A surface Pt atom (bonded to H and 9 Pt; level with the adsorbate-free surface's top heavy atom; one of 3 alike) beside the adsorbed product of the step Et* → CH2=CH2* + H* (earlier: Et is adsorbed alone) on Pt(111) (clean surface) (surface coverage 0.94 nm⁻²) was studied in PBEsol ΔSCF on r2SCAN+rVV10 geometries (remark: the program warned about the relaxation's electronic state; the product may have lower forms), where its core-level Pt 4f7/2 binding energy (from the Fermi level, calibrated to one measured line) equals 70.83 eV and its core-level Pt 4f7/2 binding-energy shift (relative to the substrate's own line) equals -0.23 eV.